| crystal | symmetry | case | method | remark | substitution energy [eV] |
|---|---|---|---|---|---|
| Al5InP4Sb2 | #156 | Sn_Al center (site 1 of 5), sublattice concentration 1/15 | AM05 | doubtful: it includes the strain energy of another functional's geometry | 1.35 |
| Fe2GaSi | P4/mmm | Co substituting for Fe, 1 in 16 | PBEsol | - | -0.34 |
| S2Se2TaW | #160 | Cl_Se center (next to 3 W), sublattice concentration 1/8 | optB88-vdW | doubtful: it includes the strain energy of another functional's geometry | 0.33 |
| Al3MnSc3Si2 | #157 | Ge_Si center, sublattice concentration 1/6 | optB88-vdW | not the ground state; doubtful: it includes the strain energy of another functional's geometry | -0.11 |
| BiPt2Se3 | #166 | Pb_Bi center, sublattice concentration 1/4 | r²SCAN | doubtful: it includes the strain energy of another functional's geometry | -0.47 |
| Al2O4Zn spinel | #227 | Ir_Al center, sublattice concentration 1/8 | PBEsol | - | 6.82 |
| ScTaRuIr | F-43m | Mo substituting for Ta, 1 in 8 | r2SCAN+SOC | - | 1.42 |
| AlGa3In4Sb8 | #6 | Si_Ga center (site 1 of 3), sublattice concentration 1/6 | AM05 | doubtful: it includes the strain energy of another functional's geometry | 1.14 |